| formula | symmetry | case | method | carbon-13 contact hyperfine coupling [MHz] | dipolar ¹³C hyperfine coupling constant T (A∥ = a<sub>iso</sub> + 2T) [MHz] | integrated spin magnetization in the atom's Voronoi volume [electrons] |
|---|---|---|---|---|---|---|
| C | Fd-3m | Y on C's site, charge 0, spin 1/2, about Cs symmetry, nucleus: C with 4 C at 1.51 to 1.56 Å, 2.19 Å from the atom with the most spin, mean of 2 alike | PBEsol on HSE06 geometries | 25.9 | 2.74 | 0.024 |